Computed values

At the transition-state theory on rev-vdW-DF2//r²SCAN+rVV10 (no better than guessing on published processes) level, the initial uptake of bis(ethylcyclopentadienyl)ruthenium after the inhibitor bis(dimethylamino)dimethylsilane (100 Pa; a full layer wherever it stays) on pristine TiN(100) compared to amorphous Si3N4 bearing NH2 (4.3 nm⁻²) and NH (4.3 nm⁻²) (precursor gas at 10 Pa) (remark: this method missed its lab check on sticking probabilities; first steps on ideal surfaces, not a film's selectivity; one patch of a glass that a learned potential made; the limits are for a further step that takes 1 s or no time; the slab has a lower form; this approach missed its lab check on selectivity; uptake on Si3N4 is rough; uptake on TiN(100) is rough) shows a lower limit of log10 of the uptake rate on TiN(100) over that on Si3N4 (150 °C) of 14.8, a lower limit of log10 of the uptake rate on TiN(100) over that on Si3N4 (250 °C) of 12.1, a lower limit of log10 of the uptake rate on TiN(100) over that on Si3N4 (350 °C) of 10.2, a upper limit of log10 of the uptake rate on TiN(100) over that on Si3N4 (150 °C) of 18.7, a upper limit of log10 of the uptake rate on TiN(100) over that on Si3N4 (250 °C) of 15.2 and a upper limit of log10 of the uptake rate on TiN(100) over that on Si3N4 (350 °C) of 12.9.